Computed values

HfZrAsN [R3m] by PET-OMAD-S (machine-learned potential) -> highest zone-centre vibration of the computed cell 478.7 cm⁻¹
Li2CuNi5 [I4/mmm] by HSE06 hybrid DFT (remark: doubtful) -> highest zone-centre vibration of the computed cell 426.2 cm⁻¹, energy of mixing from LiCu3 and LiNi3 in the Pm-3m structure -141.0 meV/atom
Mg4BiSbAs2O12 [Amm2] by r2SCAN meta-GGA -> highest zone-centre vibration of the computed cell 959.1 cm⁻¹
rocksalt InSb [Fm-3m] by PET-OMAD-S (machine-learned potential) -> highest zone-centre vibration of the computed cell 137.8 cm⁻¹
KMgZnBO3Br2 [R3] by DFT (PBEsol) -> highest zone-centre vibration of the computed cell 1254 cm⁻¹, energy of mixing from KZn2BO3Br2 and KMg2BO3Br2 in the R32 structure -2.076 meV/atom
Li2HfO3 [C2/m] by r²SCAN+D3(BJ)-ATM -> highest zone-centre vibration of the computed cell 667.0 cm⁻¹
SnSi3Ge4 [P-43m] by HSE06 hybrid DFT -> highest zone-centre vibration of the computed cell 399.8 cm⁻¹, energy of mixing from SiGe and SnGe in the F-43m structure 41.48 meV/atom
MgHgTeSe [Cm] by HSE06 hybrid DFT -> highest zone-centre vibration of the computed cell 276.3 cm⁻¹, energy of mixing from MgHgSe2 and MgHgTe2 in the Cm structure -7.456 meV/atom
Sn3GeO8 [R-3] by HISS -> highest zone-centre vibration of the computed cell 738.9 cm⁻¹, energy of mixing from SnO2 and GeO2 in the Pa-3 structure 5.899 meV/atom
RbFeSe2 [C2/c], under biaxial strain of +1.6% in the (010) plane, other dimensions fixed by MACE-MPA-0 (machine-learned potential) -> highest zone-centre vibration of the computed cell 253.6 cm⁻¹, energy relative to the unstrained cell 1.569 meV/atom, mean in-plane stress, positive in tension 0.524 GPa
MnCdTe2 [P-4m2] by PBEsol+U -> highest zone-centre vibration of the computed cell 186.3 cm⁻¹, largest spin moment on one atom 4.562 μB
BiPTe2Br2 [Pm] by rVV10 -> highest zone-centre vibration of the computed cell 272.3 cm⁻¹
AlSeCl [P-1] by rVV10 -> highest zone-centre vibration of the computed cell 525.1 cm⁻¹
MgBeSe2 [P-4m2] by DFT (PBEsol) -> highest zone-centre vibration of the computed cell 508.8 cm⁻¹
ScN [P42/mnm] by optPBE-vdW -> highest zone-centre vibration of the computed cell 647.3 cm⁻¹
Mg4Hg2TeS5 [P1] by HSE06 hybrid DFT -> highest zone-centre vibration of the computed cell 357.6 cm⁻¹, energy of mixing from Mg2HgTe3 and Mg2HgS3 in the Cc structure 27.97 meV/atom